Computed values

When Ba2IrO3 (Immm) is calculated with PBEsol + SOC, the transition temperature T_c calculated with μ* set to 0.10 is 0.00 K and the transition temperature T_c calculated with μ* set to 0.16 is 0.00 K.
When C11b Hf2Cu is calculated with PBEsol + SOC, the transition temperature T_c calculated with μ* set to 0.10 is 0.00 K and the transition temperature T_c calculated with μ* set to 0.16 is 0.00 K.
When Ca4Ir7Sb6 (Im-3m) is calculated with PBEsol + SOC, the transition temperature T_c calculated with μ* set to 0.10 is 0.48 K and the transition temperature T_c calculated with μ* set to 0.16 is 0.00 K.
We ran r2SCAN on tetragonal Al2 B1 Ru2 Y1 (No. 123) and found that its transition temperature T_c calculated with μ* set to 0.10 is 0.65 K and its transition temperature T_c calculated with μ* set to 0.16 is 0.00 K.
We ran r2SCAN on MoSi2-type Zr2Pd (No. 139) and found that its transition temperature T_c calculated with μ* set to 0.10 is 0.65 K and its transition temperature T_c calculated with μ* set to 0.16 is 0.11 K.
We ran r2SCAN on hexagonal Ag5 Ba1 (No. 191) and found that its transition temperature T_c calculated with μ* set to 0.10 is 1.2 K and its transition temperature T_c calculated with μ* set to 0.16 is 0.41 K.
When PtSi2 (Pnnm) is calculated with PBEsol + SOC, the transition temperature T_c calculated with μ* set to 0.10 is 0.57 K and the transition temperature T_c calculated with μ* set to 0.16 is 0.00 K.
When cubic Ag2 Ge1 Li1 (No. 225) is calculated with r2SCAN, the transition temperature T_c calculated with μ* set to 0.10 is 1.1 K and the transition temperature T_c calculated with μ* set to 0.16 is 0.37 K.
We ran r2SCAN on tetragonal Rh1 Si3 Th1 (No. 107) and found that its transition temperature T_c calculated with μ* set to 0.10 is 1.3 K and its transition temperature T_c calculated with μ* set to 0.16 is 0.26 K.
We ran r2SCAN on Li8Pb3 (R-3m) and found that its transition temperature T_c calculated with μ* set to 0.10 is 0.00 K and its transition temperature T_c calculated with μ* set to 0.16 is 0.00 K.
When tetragonal Al3 Au4 Mg1 Sr2 (No. 115) is calculated with r2SCAN, the transition temperature T_c calculated with μ* set to 0.10 is 1.9 K and the transition temperature T_c calculated with μ* set to 0.16 is 0.82 K.
We ran r2SCAN on tetragonal Bi1 Mg1 Zr1 (No. 129) and found that its transition temperature T_c calculated with μ* set to 0.10 is 0.00 K and its transition temperature T_c calculated with μ* set to 0.16 is 0.00 K.